In4IrRhLa2 (Amm2), 193Ir Mössbauer spectrum by r2SCAN → Ir isomer shift relative to Ir metal 0.27 mm/s
Ag4IrMg5 (P4/mmm), 193Ir Mössbauer spectrum by r2SCAN → Ir isomer shift relative to Ir metal -0.32 mm/s